DFT results

β-Si3N4, nitrogen-site germanium (Ge_N), charge -2, spin 1/2, on the N site with 3 Si at a mean 1.74 Å, about Cs symmetry, nucleus: N with 3 Si at 1.67 to 1.83 Å, 1.83 Å from the atom with the most spin, mean of 2 alike | DD-PBE0 on HSE06 geometries (remark: this charge is never the stable one) | ¹⁴N Fermi contact hyperfine constant: 65.8 MHz | ¹⁴N anisotropic hyperfine constant b (A∥ = a + 2b): 3.76 MHz | ¹⁴N nuclear quadrupole coupling constant: -1.80 MHz | spin-up minus spin-down electron count in the atom's Voronoi cell: 0.101 electrons
wurtzite AlN (P63mc), Al on N's site, charge -1, spin 1/2, about Cs symmetry, nucleus: N with 4 Al at 1.86 to 1.91 Å, 3.15 Å from the atom with the most spin, mean of 2 alike | HSE06 | ¹⁴N Fermi contact hyperfine constant: 21.7 MHz | ¹⁴N anisotropic hyperfine constant b (A∥ = a + 2b): 3.45 MHz | spin-up minus spin-down electron count in the atom's Voronoi cell: 0.072 electrons | site-projected net spin of s character (PAW sphere): 0.008 electrons | p-projected spin magnetization within the atom's PAW sphere: 0.044 electrons
beta-Ga2O3 (C2/m), interstitial N, charge +2, spin 1/2, about C1 symmetry, nucleus: N with 2 O at 1.30 to 1.35 Å and 1 Ga at 1.98 Å, part of the defect and with the most spin | r2SCAN on HSE06 geometries (remark: in a test radical the isotropic part was over 25% off the all-electron value) | ¹⁴N Fermi contact hyperfine constant: 59.9 MHz | ¹⁴N anisotropic hyperfine constant b (A∥ = a + 2b): 39.6 MHz
wurtzite GaN (P63mc), Li on Ga's site, charge -1, spin 1/2, about C3v symmetry, nucleus: N with 4 Ga at 1.95 to 1.96 Å, 2.98 Å from the atom with the most spin, mean of 3 alike | HSE06 | ¹⁴N Fermi contact hyperfine constant: 4.11 MHz | ¹⁴N anisotropic hyperfine constant b (A∥ = a + 2b): 2.46 MHz | ¹⁴N nuclear quadrupole coupling constant: 0.20 MHz | electric field gradient asymmetry parameter: 0.34 | spin-up minus spin-down electron count in the atom's Voronoi cell: 0.043 electrons | site-projected net spin of s character (PAW sphere): 0.002 electrons
4H-SiC, nitrogen interstitial complexed with a nitrogen interstitial (N_i–N_i), 4H polytype, charge +1, spin 1/2, about C1 symmetry, nucleus: N with 1 C at 1.39 Å and 2 Si at 1.67 to 1.73 Å, part of the defect, 2.14 Å from the atom with the most spin | DD-PBE0 on HSE06 geometries (remark: this charge is never the stable one) | ¹⁴N Fermi contact hyperfine constant: 5.07 MHz | ¹⁴N anisotropic hyperfine constant b (A∥ = a + 2b): 8.83 MHz | ¹⁴N nuclear quadrupole coupling constant: 2.24 MHz | spin-up minus spin-down electron count in the atom's Voronoi cell: 0.159 electrons
InGaZnO4 (#10), oxygen-site nitrogen complexed with zinc on the gallium site (N_O–Zn_Ga), Ga and Zn ordered in rows, charge +3, spin 1/2, on the O site with 1 Ga and 3 In at a mean 2.15 Å, about C1 symmetry, nucleus: N with 2 O at 1.34 to 1.35 Å and 1 In at 2.28 Å, part of the defect and with the most spin | HSE06 | ¹⁴N Fermi contact hyperfine constant: 42.3 MHz | ¹⁴N anisotropic hyperfine constant b (A∥ = a + 2b): 38.5 MHz | ¹⁴N nuclear quadrupole coupling constant: 4.78 MHz | electric field gradient asymmetry parameter: 0.35 | spin-up minus spin-down electron count in the atom's Voronoi cell: 0.625 electrons | site-projected net spin of s character (PAW sphere): 0.022 electrons
monoclinic HfO2 (P21/c), C on O's site next to N on O's site, charge +2, spin 1/2, on the O site with 3 Hf at a mean 2.08 Å and the O site with 3 Hf at a mean 2.08 Å, about C1 symmetry, nucleus: N with 1 C at 1.24 Å and 3 Hf at 2.25 to 2.63 Å, part of the defect, 1.24 Å from the atom with the most spin | PBEsol on HSE06 geometries | ¹⁴N Fermi contact hyperfine constant: -1.14 MHz | ¹⁴N anisotropic hyperfine constant b (A∥ = a + 2b): 9.60 MHz | ¹⁴N nuclear quadrupole coupling constant: 2.01 MHz | spin-up minus spin-down electron count in the atom's Voronoi cell: 0.202 electrons
h-BN (#194), nitrogen-site oxygen (O_N), at the measured lattice, charge 0, spin 1/2, about Cs symmetry, nucleus: N with 3 B at 1.43 to 1.46 Å, 2.91 Å from the atom with the most spin, mean of 2 alike | r2SCAN on HSE06 geometries (remark: in a test radical the isotropic part was over 25% off the all-electron value) | ¹⁴N Fermi contact hyperfine constant: 0.79 MHz | ¹⁴N anisotropic hyperfine constant b (A∥ = a + 2b): 0.12 MHz